First-principles data

Task: estimate the r²SCAN result for ScPO4 [I41/a].
Answer: calculated density 4.04 g/cm³, E_hull (compound itself excluded from the hull) 107 meV atom⁻¹ and cohesive energy of the solid 6.19 eV per atom
Experimentally, ScPO4 (tetragonal, I41/amd) has a density of 3.7 g/cm³.

Q: What does r²SCAN+U give for the KFePdF6(110) surface [I4/mmm]?
A: The γ_surf is 0.56 J/m2.